Simulation summary

[r2SCAN+U] NiMnO2(OH) (Cmc21), at 300 K: lattice thermal conductivity = 21 W/(m K), isotopically pure lattice thermal conductivity = 21 W/(m K), lattice thermal conductivity in 100 nm grains = 13 W/(m K), lattice thermal diffusivity = 7.0 mm²/s, isochoric heat capacity = 2.95 MJ/(m³ K), heat capacity weighted anharmonic linewidth percent of frequency = 1.2